compound & space group & case & method & remark & result \\
\hline
In5GaN2P2As2 & P1 & - & PET-MAD-S 1.6 (machine-learned potential) & - & volume 22 Å³ per atom \\
Co$_2$GaGe & #225 & - & hybrid DFT (HSE06) & - & lowest optical phonon at the zone centre (negative if imaginary) 202.1 cm⁻¹ \\
Ta$_3$MoAl$_2$C$_2$ & #156 & - & PET-OMAD-S (machine-learned potential) & - & lowest optical phonon at the zone centre (negative if imaginary) 64.35 cm⁻¹ \\
Ti$_2$NiAl$_3$ & #156 & using the Ti$_2$AgAl$_3$ cell parameters & hybrid DFT (HSE06) & - & computed band gap 0.0 eV \\
TaCuSe$_2$ & #186 & - & DFT-PBEsol & - & density of states within about 0.2 eV of the Fermi level 0.060 states/eV per atom \\
FeSi-type PtAl & - & - & hybrid DFT (HSE06) & - & density of states within about 0.2 eV of the Fermi level 0.156 states/eV per atom \\
In2Al5P7 & I-4m2 & - & PET-OMat-S+D3(BJ) (machine-learned potential) & - & volume 22 Å³ per atom \\
CoFe8 & I4/mmm & - & DFT (r2SCAN) & - & density 9.408 g/cm³; mean distance to the nearest neighbour 2.401 Å; lattice constant a 7.231 Å; lattice constant c 3.414 Å; mean distance from the Fe site to its 12 nearest neighbours 2.411 Å \\
Rb$_2$SnGeSbBi & #8 & - & DFT (r2SCAN) & - & transverse speed of sound in a polycrystal 1.683 km/s; elastic Debye temperature 165.9 K \\
In2BiSbSe4 & P2/m & - & DFT (r2SCAN) & without LO-TO splitting & highest zone-center phonon frequency 137 cm⁻¹ \\
LaTiSi$_3$ & #194 & - & DFT-PBEsol & - & shear modulus (Hill average) 78.94 GPa; Young's modulus (Hill average) 190.8 GPa; elastic constant C11 233.7 GPa; elastic constant C12 75.31 GPa; elastic constant C13 45.29 GPa; elastic constant C33 193.2 GPa \\
Cs$_4$AuCuAs$_2$ & #12 & -0.75% axial strain in the [100] direction & DFT-PBEsol & without LO-TO splitting & highest zone-center phonon frequency 268 cm⁻¹ \\
C$_2$BrNO & #2 & - & rVV10 & without LO-TO splitting & highest zone-center phonon frequency 2209 cm⁻¹ \\
BaSrZrS$_4$ & #11 & - & DFT-PBEsol & - & mean electron effective mass 0.65 electron masses \\
ordered CuGaS$_{0.5}$Te$_{1.5}$ & #5 & under biaxial strain of +2% in the (001) plane, other dimensions fixed & DFT-PBEsol & - & lowest optical phonon at the zone centre (negative if imaginary) 62.82 cm⁻¹ \\
CaAuZn2Ge & I4mm & - & WC & - & density of states within about 0.2 eV of the Fermi level 0.332 states/eV per atom \\